First-principles data

[r2SCAN-D4/SMD//B3LYP-D4] the aqueous oxidation of the Ge-H bond of GeH(GeH3)2-H (a cluster model of germanium) by H2O2, no further explicit waters, etchant at 1 mol/L, one-step oxidation (remark: this method missed its lab check; a closed shell was kept, though an open one is lower): Gibbs energy of the transition state relative to the separated reactants (Ge-O forms, H-O forms, Ge-H breaks, O-O breaks and H transfer, 25 °C) = 85.5 kJ/mol
[ωB97M-V/C-PCM//B3LYP-D4] aqueous-phase scission of the germanium–tellurium bond in GeH₂(OH)-TeGeH₃ (a molecular model for GeTe) by HBr, microsolvated by 3 additional H2O, c(preassociated etchant) = 1 mol/L, direct path without an adduct (remark: this method missed its lab check; the vibrations don't confirm a saddle): ΔG‡ relative to separated reactants (Ge-Br forming, Ge-Te breaking, 25 °C) = 70.7 kJ/mol
[ωB97M-V/SMD//B3LYP-D4] wet-chemical oxidation of the Ge-Ge bond in a Ge(GeH₃)₂(OH)-GeH₃ cluster representing germanium by aqueous PAA (peracetic acid), +3 explicit H2O, 1 M etchant, 1-step oxidation (remark: this method missed its lab check; probably too high, as this functional overestimates saddles with a long O-O bond): Gibbs energy of the transition state relative to the separated reactants (3 Ge-O bonds form, Ge-Ge breaks and O-O breaks, 25 °C) = 132.0 kJ/mol
[ωB97M-V/SMD//B3LYP-D4] H₃O⁺-mediated hydrolysis of the Si–O bond of Si(CH₃)₃-OSi(CH₃)₃ in water, 3 more waters included explicitly, 1 mol dm⁻³ etchant, proceeds directly with no adduct (remark: this method missed its lab check; a structure keeps a stray imaginary mode; probably too high, as the hydronium must stay beside the bond): Gibbs energy of the transition state relative to the separated reactants (Si-O forms and Si-O breaks, 25 °C) = 83.5 kJ/mol
[LC-ωPBE-D3(BJ)/SMD//B3LYP-D4] Sn-O cleavage reaction in the wet etch of Sn silicate by aqueous OH⁻ (model cluster Sn(OH)₃-OSi(OH)₃), 3 more waters included explicitly, 1 mol dm⁻³ etchant, proceeds by hydrolysis (remark: this method missed its lab check; no saddle was found, so a constrained structure stands in for it; includes the metal's uptake of water; the metal may hold too few waters; forms with a further bridge, which can be much lower, were left out): G(TS) − ΣG(isolated reactants) for Sn–O bond cleavage at 25 °C = -55.6 kJ/mol
[ωB97M-V/SMD//B3LYP-D4] Ge–H oxidation in Ge(SiH₃)₂(OH)–H (SiGe cluster model) by H₂O₂(aq), +3 explicit H2O, 1 M etchant, 1-step oxidation (remark: this method missed its lab check; probably too high, as this functional overestimates saddles with a long O-O bond): G(TS) − G(separated reactants) at 25 °C for the step that forms Ge–O and H–O, breaks Ge–H and O–O and transfers 3 H = 154.0 kJ/mol
[ωB97M-V/C-PCM//B3LYP-D4] the aqueous cleavage of the Mo-O bond of MoO2(OH)-OMoO2OH (a cluster model of MoO3) by acid hydrolysis with H3O⁺, 3 further explicit waters, etchant at 1 mol/L, hydrolysis (remark: this method missed its lab check; in ωB97M-V/SMD it lies below a neighboring minimum, so is no barrier from that side; probably too high, as the hydronium must stay beside the bond; includes the metal's uptake of water; the metal may hold too few waters; forms with a further bridge, which can be much lower, were left out): G(TS) − ΣG(isolated reactants) for Mo–O bond cleavage at 25 °C = 56.5 kJ/mol
[ωB97M-V/SMD//B3LYP-D4] oxidative attack of H₂SO₅ on the Si–Si bond of SiH(SiH₃)₂–SiH₃ (a cluster representing silicon) in water, extra explicit H2O: 3, etchant: 1 M and preassociated, oxidation: single-step (remark: this method missed its lab check; probably too high, as this functional overestimates saddles with a long O-O bond): Gibbs energy of the transition state relative to the separated reactants (2 Si-O bonds form, Si-Si breaks, O-O breaks and 2 H transfers, 25 °C) = 136.0 kJ/mol
[ωB97M-V/C-PCM//B3LYP-D4] wet chemical oxidation of the In-Sb bond in InSb (cluster model InCl₂(H₂O)-SbH₂) by aqueous Br₂, +3 explicit H2O, 1 M etchant, 1-step oxidation (remark: this method missed its lab check; in ωB97M-V/SMD it lies below a neighboring minimum, so is no barrier from that side; includes the metal's uptake of water; the metal may hold too few waters): free-energy barrier from the separated reactants for formation of the In–Br and Sb–Br bonds with cleavage of the In–Sb and Br–Br bonds at 25 °C = 39.7 kJ/mol
[ωB97M-V/SMD//B3LYP-D4] Si cluster model Si(SiH₃)₃-H undergoing Si-H oxidation by H₂SO₅ in water, extra explicit H2O: 3, etchant: 1 M and preassociated, oxidation: single-step (remark: this method missed its lab check; probably too high, as this functional overestimates saddles with a long O-O bond): Gibbs energy of the transition state relative to the separated reactants (Si-O forms, H-O forms, Si-H breaks, O-O breaks and H transfer, 25 °C) = 139.4 kJ/mol
[ωB97M-V/SMD//B3LYP-D4] aqueous oxidation of the Ge-H bond of GeH(GeH3)2-H (a cluster model of germanium) by H2O2 with F⁻, extra explicit H2O: 3, etchant: 1 M and preassociated, oxidation: single-step (remark: this method missed its lab check; probably too high, as this functional overestimates saddles with a long O-O bond): Gibbs energy of the transition state relative to the separated reactants (Ge-O forms, H-O forms, Ge-H breaks, O-O breaks and H transfer, 25 °C) = 161.1 kJ/mol
[ωB97M-V/C-PCM//B3LYP-D4] the aqueous oxidation of the Ge-H bond of GeH2(SiH3)-H (a cluster model of SiGe) by HO2⁻, 3 further explicit waters, etchant at 1 mol/L, one-step oxidation (remark: this method missed its lab check; probably too high, as this functional overestimates saddles with a long O-O bond): free-energy barrier from the separated reactants for formation of the Ge–O and H–O bonds with cleavage of the Ge–H and O–O bonds at 25 °C = 145.7 kJ/mol
[ωB97M-V/C-PCM//B3LYP-D4] aqueous Ge–H oxidation of germanium, modeled as a Ge(GeH₃)₂(OH)-H cluster, with H₂O₂ as the oxidant, +3 explicit H2O, 1 M etchant, 1-step oxidation (remark: this method missed its lab check; probably too high, as this functional overestimates saddles with a long O-O bond): Gibbs energy of the transition state relative to the separated reactants (Ge-O forms, H-O forms, Ge-H breaks, O-O breaks and H transfer, 25 °C) = 158.0 kJ/mol
[PBE0-D3(BJ)/SMD//B3LYP-D4] Hf-O cleavage reaction in the wet etch of Hf silicate by aqueous OH⁻ (model cluster HfF₃-OSi(OH)₃), 3 more waters included explicitly, 1 mol dm⁻³ etchant, proceeds by hydrolysis (remark: this method missed its lab check; no saddle was found, so a constrained structure stands in for it; includes the metal's uptake of water; the metal may hold too few waters; forms with a further bridge, which can be much lower, were left out): G(TS) − ΣG(isolated reactants) for Hf–O bond cleavage at 25 °C = -77.2 kJ/mol
[ωB97M-V/C-PCM//B3LYP-D4] the aqueous oxidation of the Ge-Ge bond of Ge(GeH3)2F-GeH3 (a cluster model of germanium) by peracetic acid, 3 further explicit waters, etchant at 1 mol/L, one-step oxidation (remark: this method missed its lab check; probably too high, as this functional overestimates saddles with a long O-O bond): Gibbs energy of the transition state relative to the separated reactants (3 Ge-O bonds form, Ge-Ge breaks, O-O breaks and H transfer, 25 °C) = 143.7 kJ/mol
[LC-ωPBE-D3(BJ)/SMD//B3LYP-D4] Si–Cl cleavage reaction of SiH₃-Cl with OH⁻ in water, 3 more waters included explicitly, 1 mol dm⁻³ etchant, proceeds directly with no adduct (remark: this method missed its lab check; no saddle was found, so a constrained structure stands in for it; in ωB97M-V/SMD it lies below a neighboring minimum, so is no barrier from that side): Gibbs energy of activation Δ‡G at 25 °C referenced to the separated reactants (Si–O bond making, Si–Cl bond breaking, hydrogen transfer) = 31.6 kJ/mol